According to optB86b-vdW, Co2CuAl2 in Cm, #8 has an electronic DOS in a window of about ±0.4 eV centered on the Fermi energy of 0.874 states/eV per atom, a spin polarisation of the electronic states near the Fermi level of -30.16 % and a largest atomic spin magnetic moment of 0.975 μB.